Computed values

Li3VO4 (trilithium vanadate) in P2/c, cell parameters taken from Li3NbO4 / SOGGA11 (remark: doubtful) / CBM effective mass: 4.32 mₑ
La2S2Se in R-3m / r2SCAN+D3(BJ) (remark: doubtful) / CBM effective mass: 1.68 mₑ
RbHgTlCl6 in P312 / PBEsol / CBM effective mass: 0.75 mₑ
C6H8S4 in P1, pressurized to 4 GPa / HSE06+D3(BJ) / CBM effective mass: 2.73 mₑ